Calculated properties

Q: What does LAK give for γ-CsSnBr$_3$?
A: The hole mass (harmonic mean over directions) is 1.209 m_e.

Q: What does MACE-MPA-0 (machine-learned potential) give for Ga2In2PSb3 (space group R3m) (remark: without LO-TO splitting)?
A: The highest zone-center phonon frequency is 296 cm⁻¹.

Q: What does GGA-PBE give for CdGeN2 (space group R3m)?
A: The volume is 14.3 Å³ per atom.

Task: estimate the HSE06@PBE result for orthorhombic Na$_2$PbO$_2$ (space group #19).
Answer: theoretical smallest direct gap 3.348 eV

Q: What does GGA-PBEsol give for cubic Co$_3$NiSi$_8$ (space group #221)?
A: The volume is 12.7 Å³ per atom.

Task: estimate the GGA-PBEsol result for hexagonal LiIr (space group #187) (remark: without LO-TO splitting).
Answer: highest zone-center phonon frequency 454 cm⁻¹

Q: What does r²SCAN+rVV10 give for CrBr3 (space group R-3) (-1.5% biaxial strain in the (0001) plane, other dimensions held) (remark: doubtful)?
A: The mean electron effective mass is 1.74 electron masses.

Q: What does GW (G0W0@PBE) give for MgZnO2 (space group P-4m2) (-2.4% biaxial strain in the (110) plane)?
A: The theoretical band gap is 3.57 eV.
In the lab, Mg0.5Zn0.5O (alloy) shows a band gap of 4.5 eV (film).